With PBEsol, we obtain for tetragonal LuIn2Ga (P4/mmm, no. 123) a Θ_D (elastic) of 222.0 K.
With PBEsol, we obtain for CdZnSe2 (P3m1) a Θ_D (elastic) of 215.2 K.
Calculations on orthorhombic SrH2 (Pnma, no. 62) (with the lattice vectors of BaH2) with vdW-DF-C09 yield a Θ_D (elastic) of 292.0 K.
With PBEsol, we obtain for tetragonal In2GaP3 (I-4m2, no. 119) a Θ_D (elastic) of 327.9 K.
Calculations on trigonal ordered Sc0.25In0.25Al0.5N (P3m1, no. 156) with PBEsol yield a Θ_D (elastic) of 541.0 K.
With r2SCAN, we obtain for SiGe (P3m1) a Θ_D (elastic) of 474.9 K.
Calculations on B3AlP4 (P-4m2) with PBEsol yield a Θ_D (elastic) of 842.3 K.
Calculations on cubic ZrSi (Fm-3m, no. 225) with SevenNet-l3i5 (machine-learned potential) yield a Θ_D (elastic) of 349.5 K.